formula	symmetry	case	method	remark	highest-frequency Γ mode without LO–TO splitting [cm⁻¹]
Hg2SSe	P3m1	uniaxially strained by +2% along [0001], zero transverse strain	Stillinger-Weber (force field)	without LO-TO splitting	332